{"compound": "Au4TlI5", "space_group": "P-42_1m", "method": "DFT-HSE06", "computed least direct gap [eV]": 1.97}
{"compound": "CuNaF4", "space_group": "P-3", "method": "DFT-r2SCAN", "volume [Å³/atom]": 12.0}